Simulation summary

| Formula | Space group | Theory | Remark | K0 [GPa] |
|---|---|---|---|---|
| InAl3As3Sb | P3m1 | PET-OMat-S (machine-learned potential) | - | 55 |
| tetragonal CaZnCl4 | I41/a | SevenNet-0 (machine-learned potential) | - | 34 |
| tetragonal MgAg2SiSe4 | I-42m | optB88-vdW | - | 53 |
| monoclinic Sb2Te2Se3 | C2/m | r²SCAN+D3(BJ) | - | 13 |
| Na2HgF4 | C2/m | GGA-PBEsol | - | 45 |
| trigonal MgPb3Sn2Se6 | P3m1 | BEEF-vdW | - | 46 |
| monoclinic MgCd2ZnO4 | Cm | SevenNet-l3i5 (machine-learned potential) | - | 106 |
| monoclinic Mo2N3 | Cm | GGA-PBEsol | - | 259 |
| tetragonal Rb2TlFeO4 | I-4 | r²SCAN | not the ground state | 49 |
| hexagonal Hf2Co3Al | P63/mmc | GGA-PBEsol | - | 187 |
| monoclinic Pt2ZnAu | C2/c | PET-OMAD-S (machine-learned potential) | - | 200 |
| monoclinic NbPdTe2 | P21/c | rVV10 | - | 43 |